wurtzite GaN (space group P63mc), interstitial Ru, charge +1, spin 1/2, about Cs symmetry, nucleus: Ga with 4 N at 1.94 to 1.95 Å, 4.12 Å from the atom with the most spin, mean of 2 alike / r2SCAN on HSE06 geometries (remark: this charge is never the stable one; the isotropic part lacks core polarization; in a test radical the isotropic part was over 25% off the all-electron value) / A$_{iso}$(⁶⁹Ga) 30.5 MHz / dipolar hyperfine coupling T(⁶⁹Ga) (A∥ = A$_{iso}$ + 2T) 0.73 MHz